{"compound": "Zr2AuAl", "space_group": "I4/mmm", "method": "DFT (r2SCAN)", "quadrupole coupling size (Al) [MHz]": 11.5, "highest NQR line (Al) [MHz]": 3.44}